Simulation summary

rev-vdW-DF2 run on ZrTaSn2S8 (P2/m), +2.4% biaxial strain in the (100) plane finished: DOS near E_F (about ±0.4 eV) = 0.235 states/eV per atom, energy relative to the unstrained structure = 5.317 meV atom⁻¹, avg. in-plane stress (+ = tension) = 1.536 GPa
hybrid DFT (HSE06) run on Rb2FeF5 (P4/mmm), uniaxial ε_[001] = +3%, ε_⊥ = 0 finished: mean NN distance = 2.208 Å, minimum distance from F to its nearest neighbors = 1.909 Å, first-shell F bond distance (max.) = 2.042 Å
hybrid DFT (HSE06) run on B1 BaO, +1.5% shear deformation between [001] and [110] finished: calculated E_g^dir = 3.325 eV, energy relative to the unstrained structure = 0.414 meV atom⁻¹, stress in shear = 0.554 GPa; vs lab value: unstrained BaO (NaCl type, Fm-3m): smallest direct gap = 3.98 eV (single crystal, 2 K, direct gap at X point)
HSE06+BSE run on Pb2La2ZnW2O12 (R-3) (remark: doubtful) finished: E_b (lowest direct exciton) = 0.464 eV, optical gap (lowest bright exciton) = 3.609 eV, n(589 nm) with excitonic effects = 2.481
DFT (r2SCAN) run on Cs2ReCl6 (Fm-3m) finished: largest on-site spin moment = 2.485 μ_B, median of the energy distribution of optical transitions = 9.463 eV
GFN1-xTB (tight binding) run on Ti2V2CN3 (Cmmm), +2.4% axial strain in the [001] direction finished: average volume per atom = 8.5 A^3/atom
DFT-PBEsol run on antiperovskite Sc3TlC finished: polycrystalline longitudinal sound velocity = 5.921 km s⁻¹, shear sound speed (polycrystalline) = 3.721 km s⁻¹, elastic-constant Debye temperature T_D = 463.9 K
MACE-MPA-0 (machine-learned potential) run on CaGaNO (Pca21) (remark: without LO-TO splitting) finished: top zone-centre optical mode = 638 cm-1
vdW-DF-cx run on BaLaFeSnO6 (Pc) (remark: not the ground state; doubtful: it includes the strain energy of another functional's geometry) finished: formation energy = -2.56 eV/atom
rVV10 run on C12H14N4O6Zn (P-1), 0.5 GPa finished: lowest zone-center optical phonon frequency (negative if imaginary) = 36.88 cm-1
DFT-PBEsol run on Sr2Au3ZnGa4 (P-4m2) (remark: without LO-TO splitting) finished: top zone-centre optical mode = 190 cm-1
DFT (r2SCAN) run on double perovskite Ca2CoWO6, spin-unpolarized finished: relative energy (reference: run with ferromagnetic initial moments) = 1048 meV per Co atom